According to rev-vdW-DF2, the band of the O-H stretch of OH bonded to Si (one mode per cell) at the reacting site after the step O-HfCl3* + H2O2 → O-HfCl2(OOH)* + HCl (earlier: HfCl4 binds at O-H and loses Cl as HCl) on (101)-oriented alpha-cristobalite SiO₂ with 4.9 Q3 Si-OH surface sites per nm² (1.6 nm² cell) (remark: such values missed their lab check in r2SCAN+rVV10; the product may have lower forms) has a harmonic wavenumber of 3658 cm-1.